Calculated properties

Task: estimate the r²SCAN+rVV10//rev-vdW-DF2 result for the reaction Ru(dmbd)(CO)3* → Ru(CH3C(CH)C(CH2)CH3)(CO)3* + H* on Ru(0001) precovered with 5.0 O per nm² (1.59 nm² cell, dmbd: 2,3-dimethylbutadiene) (remark: the same calculation in rev-vdW-DF2 missed its lab check on clean surfaces' barriers).
Answer: activation barrier from the adsorbed reactant 0.95 eV and energy of the transition state relative to the gas-phase reactant -2.56 eV

Q: What does r²SCAN+rVV10//rev-vdW-DF2 give for splitting of CNC(CH3)NC* into co-products CH3CNC* and CN* on the (111) face of rhodium (remark: the same calculation in rev-vdW-DF2 missed its lab check; the slab's lower magnetic state isn't used)?
A: The activation barrier from the adsorbed reactant is 1.88 eV.

Task: estimate the r²SCAN+rVV10//rev-vdW-DF2 result for splitting of CH3NH* into co-products CH3* and NH* on the (110) face of molybdenum (remark: the same calculation in rev-vdW-DF2 missed its lab check).
Answer: activation barrier from the adsorbed reactant 1.28 eV